Computed values

We ran MACE-MPA-0 (machine-learned potential) on Si$_{2}$GeO$_{6}$ (C222) (remark: doubtful: the cell and its end members may not have kept one structure) and found that its energy of mixing from SiO2 and GeO2 in the P6222 structure is 4.015 meV/atom.